strained cells' levels (r2SCAN, without spin-orbit coupling) predicts that Mg2Zn3SeS4 (I-4m2) has a hole deformation potential of 2.2 eV.